[PBEsol+DMFT] tetragonal NbAl₈ (I4/mmm, #139): calculated energy band gap = 0.00 eV